Computed values

Task: estimate the PET-MAD-S 1.6 (machine-learned potential) result for Ga6P2AsSb3 (P3m1).
Answer: elastic tensor component C44 33.66 GPa, Poisson's ratio (Voigt–Reuss–Hill average) 0.244, Vickers hardness H_V from an empirical formula 5.549 GPa, polycrystalline longitudinal sound velocity 4.602 km/s, aggregate shear-wave velocity V_S 2.678 km/s and Debye temperature (elastic) 303.1 K

Task: estimate the DFT (LDA) result for PbTiF6 (Fm-3m).
Answer: elastic tensor component C44 4.95 GPa and Poisson's ratio (Voigt–Reuss–Hill average) 0.359

Q: What does SevenNet-l3i5 (machine-learned potential) give for RbSr2O6I (R-3)?
A: The elastic tensor component C44 is 22.21 GPa, the Poisson's ratio (Voigt–Reuss–Hill average) is 0.284, the polycrystalline longitudinal sound velocity is 4.327 km/s, the aggregate shear-wave velocity V_S is 2.376 km/s and the Debye temperature (elastic) is 305.2 K.

Task: estimate the PET-MAD-S 1.6 (machine-learned potential) result for BeZnGeTe4 (I-4).
Answer: elastic tensor component C44 33.72 GPa, Poisson's ratio (Voigt–Reuss–Hill average) 0.222, polycrystalline longitudinal sound velocity 3.575 km/s, aggregate shear-wave velocity V_S 2.138 km/s and Debye temperature (elastic) 230.1 K

Q: What does DFT-PBEsol give for Ga3AlP2Sb2 (R3m)?
A: The elastic tensor component C44 is 31.98 GPa, the Poisson's ratio (Voigt–Reuss–Hill average) is 0.268, the Vickers hardness H_V from an empirical formula is 5.224 GPa, the polycrystalline longitudinal sound velocity is 4.861 km/s, the aggregate shear-wave velocity V_S is 2.737 km/s and the Debye temperature (elastic) is 312.8 K.

Q: What does MACE-MPA-0 (machine-learned potential) give for Hf4CuZn (P4/mmm)?
A: The elastic tensor component C44 is 86.73 GPa, the Poisson's ratio (Voigt–Reuss–Hill average) is 0.296, the polycrystalline longitudinal sound velocity is 3.966 km/s, the aggregate shear-wave velocity V_S is 2.136 km/s and the Debye temperature (elastic) is 264.8 K.

Q: What does PET-OMat-S (machine-learned potential) give for CaMnCoP2 (I-4m2)?
A: The elastic tensor component C44 is 77.43 GPa, the Poisson's ratio (Voigt–Reuss–Hill average) is 0.138, the polycrystalline longitudinal sound velocity is 5.888 km/s, the aggregate shear-wave velocity V_S is 3.816 km/s and the Debye temperature (elastic) is 508.1 K.

Q: What does PET-OMAD-S (machine-learned potential) give for IrPt2 (P-3m1)?
A: The elastic tensor component C44 is 105.4 GPa, the Poisson's ratio (Voigt–Reuss–Hill average) is 0.331, the polycrystalline longitudinal sound velocity is 4.479 km/s, the aggregate shear-wave velocity V_S is 2.251 km/s and the Debye temperature (elastic) is 306.8 K.

Q: What does PET-OMat-S (machine-learned potential) give for BaIrNiCu (R3m)?
A: The elastic tensor component C44 is 10.08 GPa and the Poisson's ratio (Voigt–Reuss–Hill average) is 0.331.

Task: estimate the PET-OMat-S (machine-learned potential) result for Sr2Na2NiO2Se2 (I4/mmm).
Answer: elastic tensor component C44 31.92 GPa, Poisson's ratio (Voigt–Reuss–Hill average) 0.249, polycrystalline longitudinal sound velocity 4.736 km/s, aggregate shear-wave velocity V_S 2.739 km/s and Debye temperature (elastic) 335.7 K

Q: What does PET-MAD-S 1.6 (machine-learned potential) give for Sc3Ru2Cu (P4/mmm)?
A: The elastic tensor component C44 is 43.99 GPa, the Poisson's ratio (Voigt–Reuss–Hill average) is 0.288, the polycrystalline longitudinal sound velocity is 5.218 km/s, the aggregate shear-wave velocity V_S is 2.847 km/s and the Debye temperature (elastic) is 370.8 K.

Q: What does PET-OMAD-S (machine-learned potential) give for Ti2HfC (P63/mmc)?
A: The elastic tensor component C44 is 37.06 GPa, the Poisson's ratio (Voigt–Reuss–Hill average) is 0.292, the polycrystalline longitudinal sound velocity is 5.015 km/s, the aggregate shear-wave velocity V_S is 2.720 km/s and the Debye temperature (elastic) is 366.3 K.

Task: estimate the PET-OMat-S (machine-learned potential) result for TiAgIn (P63/mmc).
Answer: elastic tensor component C44 30.59 GPa, Poisson's ratio (Voigt–Reuss–Hill average) 0.298, polycrystalline longitudinal sound velocity 4.256 km/s, aggregate shear-wave velocity V_S 2.281 km/s and Debye temperature (elastic) 283.9 K

Q: What does PET-OMat-S (machine-learned potential) give for ScAgS2 (P3m1)?
A: The elastic tensor component C44 is 14.65 GPa, the Poisson's ratio (Voigt–Reuss–Hill average) is 0.359, the polycrystalline longitudinal sound velocity is 4.763 km/s, the aggregate shear-wave velocity V_S is 2.235 km/s and the Debye temperature (elastic) is 270.8 K.

Task: estimate the DFT-PBEsol result for Sb2O2Se (I4/mmm).
Answer: elastic tensor component C44 2.75 GPa and Poisson's ratio (Voigt–Reuss–Hill average) 0.392

Q: What does PET-OMat-S (machine-learned potential) give for La2CdCuSi2 (P-6m2)?
A: The elastic tensor component C44 is 48.04 GPa, the Poisson's ratio (Voigt–Reuss–Hill average) is 0.255, the polycrystalline longitudinal sound velocity is 4.590 km/s, the aggregate shear-wave velocity V_S is 2.632 km/s and the Debye temperature (elastic) is 304.9 K.

Task: estimate the SevenNet-l3i5 (machine-learned potential) result for V2WTi2 (R-3m).
Answer: elastic tensor component C44 36.43 GPa, Poisson's ratio (Voigt–Reuss–Hill average) 0.426, polycrystalline longitudinal sound velocity 5.007 km/s, aggregate shear-wave velocity V_S 1.794 km/s and Debye temperature (elastic) 244.6 K

Q: What does Stillinger-Weber (force field) give for CdHgZn3Te5 (R3m)?
A: The elastic tensor component C44 is 15.54 GPa, the Poisson's ratio (Voigt–Reuss–Hill average) is 0.328, the polycrystalline longitudinal sound velocity is 3.452 km/s, the aggregate shear-wave velocity V_S is 1.748 km/s and the Debye temperature (elastic) is 186.8 K.

Task: estimate the DFT-PBEsol result for Ga7P2Sb5 (R3m).
Answer: elastic tensor component C44 30.56 GPa, Poisson's ratio (Voigt–Reuss–Hill average) 0.249, Vickers hardness H_V from an empirical formula 5.235 GPa, polycrystalline longitudinal sound velocity 4.434 km/s, aggregate shear-wave velocity V_S 2.563 km/s and Debye temperature (elastic) 285.8 K

Q: What does DFT-r2SCAN give for PtS-type platinous oxide?
A: The elastic tensor component C44 is 40.55 GPa, the Poisson's ratio (Voigt–Reuss–Hill average) is 0.406, the polycrystalline longitudinal sound velocity is 4.468 km/s, the aggregate shear-wave velocity V_S is 1.781 km/s and the Debye temperature (elastic) is 255.7 K.

Q: What does SevenNet-0 (machine-learned potential) give for MgSc2GeO6 (R3)?
A: The elastic tensor component C44 is 77.64 GPa, the Poisson's ratio (Voigt–Reuss–Hill average) is 0.289, the polycrystalline longitudinal sound velocity is 7.792 km/s, the aggregate shear-wave velocity V_S is 4.242 km/s and the Debye temperature (elastic) is 634.5 K.

Task: estimate the PET-MAD-S 1.6 (machine-learned potential) result for Al6P3AsSb2 (P3m1).
Answer: elastic tensor component C44 32.30 GPa, Poisson's ratio (Voigt–Reuss–Hill average) 0.267, Vickers hardness H_V from an empirical formula 5.625 GPa, polycrystalline longitudinal sound velocity 5.924 km/s, aggregate shear-wave velocity V_S 3.338 km/s and Debye temperature (elastic) 384.7 K

Task: estimate the DFT-HSE06 result for Ta2Ni3Rh (R-3m).
Answer: elastic tensor component C44 100.5 GPa, Poisson's ratio (Voigt–Reuss–Hill average) 0.332, polycrystalline longitudinal sound velocity 5.271 km/s, aggregate shear-wave velocity V_S 2.642 km/s and Debye temperature (elastic) 372.6 K

Task: estimate the PET-OMat-S+D3(BJ) (machine-learned potential) result for Ag2GaAlO4 (I-4) (remark: doubtful: the cell is unstable against strain in DFT).
Answer: elastic tensor component C44 28.67 GPa, Poisson's ratio (Voigt–Reuss–Hill average) 0.392, polycrystalline longitudinal sound velocity 4.954 km/s, aggregate shear-wave velocity V_S 2.092 km/s and Debye temperature (elastic) 297.8 K

Task: estimate the Stillinger-Weber (force field) result for Cd2Zn3Se2Te3 (R3m).
Answer: elastic tensor component C44 24.43 GPa, Poisson's ratio (Voigt–Reuss–Hill average) 0.305, polycrystalline longitudinal sound velocity 3.928 km/s, aggregate shear-wave velocity V_S 2.082 km/s and Debye temperature (elastic) 228.0 K

Q: What does PET-MAD-S 1.6 (machine-learned potential) give for Nb2GaAl3 (R-3m)?
A: The elastic tensor component C44 is 90.82 GPa, the Poisson's ratio (Voigt–Reuss–Hill average) is 0.232, the polycrystalline longitudinal sound velocity is 6.659 km/s, the aggregate shear-wave velocity V_S is 3.933 km/s and the Debye temperature (elastic) is 520.4 K.

Q: What does PET-OMat-S (machine-learned potential) give for TiZnIn2 (P4/mmm)?
A: The elastic tensor component C44 is 40.76 GPa, the Poisson's ratio (Voigt–Reuss–Hill average) is 0.283, the polycrystalline longitudinal sound velocity is 4.224 km/s, the aggregate shear-wave velocity V_S is 2.324 km/s and the Debye temperature (elastic) is 288.4 K.

Q: What does MACE-MPA-0 (machine-learned potential) give for YCoF6 (R-3)?
A: The elastic tensor component C44 is 9.87 GPa, the Poisson's ratio (Voigt–Reuss–Hill average) is -0.144, the polycrystalline longitudinal sound velocity is 2.732 km/s, the aggregate shear-wave velocity V_S is 2.050 km/s and the Debye temperature (elastic) is 254.8 K.

Task: estimate the MACE-MPA-0 (machine-learned potential) result for Ruddlesden-Popper Ba4Pb3O10.
Answer: elastic tensor component C44 39.01 GPa, Poisson's ratio (Voigt–Reuss–Hill average) 0.274, polycrystalline longitudinal sound velocity 4.443 km/s, aggregate shear-wave velocity V_S 2.481 km/s and Debye temperature (elastic) 317.9 K

Q: What does SevenNet-l3i5 (machine-learned potential) give for HfNi2Cu (I-4m2)?
A: The elastic tensor component C44 is 61.64 GPa, the Poisson's ratio (Voigt–Reuss–Hill average) is 0.379, the polycrystalline longitudinal sound velocity is 4.663 km/s, the aggregate shear-wave velocity V_S is 2.059 km/s and the Debye temperature (elastic) is 291.0 K.

Task: estimate the MACE-MPA-0+D3(BJ) (machine-learned potential) result for SnGeHfO6 (P312).
Answer: elastic tensor component C44 116.4 GPa, Poisson's ratio (Voigt–Reuss–Hill average) 0.270, polycrystalline longitudinal sound velocity 6.474 km/s, aggregate shear-wave velocity V_S 3.634 km/s and Debye temperature (elastic) 537.1 K

Task: estimate the MACE-MPA-0 (machine-learned potential) result for NaBVO4 (I-4).
Answer: elastic tensor component C44 13.67 GPa, Poisson's ratio (Voigt–Reuss–Hill average) 0.335, polycrystalline longitudinal sound velocity 5.391 km/s, aggregate shear-wave velocity V_S 2.685 km/s and Debye temperature (elastic) 384.2 K